Calculated properties

compound & symmetry & case & method & calculated E$_g$ [eV] & observed \\
\hline
InGaZnO$_4$ (indium gallium zinc oxide) & R3m & (11$\bar{2}$0) plane strained biaxially by -1.5% & DSH & 4.19 & unstrained InGaZnO4 (R-3m): band gap 3.5 eV (single crystal) \\